{"compound": "freestanding (100)-oriented tetragonal ZrO2 (P42/nmc) thin film with a thickness of 8 cation layers", "system": "each surface loses 3 O per 37 Å² cell and gains 2 F per O lost, hkl referred to a 3.6 × 3.6 × 5.2 Å cell", "method": "r2SCAN+rVV10", "remark": "not checked against measurements; it may have no barrier to the lower form; only metastable", "average bond length of 3-fold coordinated O at the surface with the lower vacuum level [Å]": 2.06, "average Bader charge of O bonded to 3 cations at the surface with the lower vacuum level [e]": -1.30}
{"compound": "a free-standing (101) film of 5 cation layers cut from tetragonal (P42/nmc) HfO2", "system": "indexed on a 3.6 × 3.6 × 5.2 Å cell, bare", "method": "r2SCAN+rVV10", "remark": "not checked against measurements; it may have no barrier to the lower form; only metastable", "average bond length of 3-fold coordinated surface O [Å]": 2.22, "average Bader charge of 3-fold coordinated surface O [e]": -1.34, "average bond length of 4-fold coordinated surface O [Å]": 2.19, "average Bader charge of 4-fold coordinated surface O [e]": -1.33}